First-principles data

## FrAuI2Cl [I4/mmm], (100) surface, 12.2 Å film
HSE results
E_surf: 0.08 J/m2

## Zr-Pd-Al compound Zr2PdAl [P4/mmm, no. 123], (1 1 0) surface, 6.4 Å thick film
r²SCAN results
E_surf: 1.62 J/m2

## GeHfO3 [R3m], (11-20) surface, 11.5 Å film
r2SCAN+D3(BJ) results
E_surf: 1.04 J/m2

## Nb-Au-Ag compound NbAu2Ag [P4/mmm, no. 123], (1 1 0) surface, 8.1 Å thick film
PET-OMat-S (machine-learned potential) results
E_surf: 1.30 J/m2

## RaCoN3 (radium cobalt nitride) [C2/m, no. 12], (0 1 0) surface, 4.5 Å thick film
r²SCAN results
E_surf: 0.42 J/m2

## Hf3NiGe2 [Pnma], (100) surface, 5.3 Å film
r²SCAN results
E_surf: 1.97 J/m2

## Hf3Ge2 (hafnium germanide) [P4/mbm, no. 127], (1 0 1) surface, 6.5 Å thick film
r²SCAN results
E_surf: 2.28 J/m2

## Pt-Ni-Zn compound PtNiZn3 [C2/c, no. 15], (0 1 0) surface, 13.6 Å thick film
WC results
remark: doubtful: it includes the strain energy of another functional's geometry
E_surf: 1.10 J/m2

## KRhF6 [R-3], (11-20) surface, 7.5 Å film
GGA-PBEsol results
E_surf: 0.07 J/m2

## La-Ir-Pd compound La2IrPd [P21/m, no. 11], (0 1 0) surface, 8.7 Å thick film
r²SCAN results
remark: doubtful: it includes the strain energy of another functional's geometry
E_surf: 1.11 J/m2

## C14 TiZn2 (10-10) surface, 8.6 Å thick film
PET-OMat-S (machine-learned potential) results
E_surf: 1.45 J/m2

## Mg-Zr-Co compound MgZrCo2 [Fm-3m, no. 225], (1 1 0) surface, 8.6 Å thick film
EAM (force field) results
E_surf: 1.46 J/m2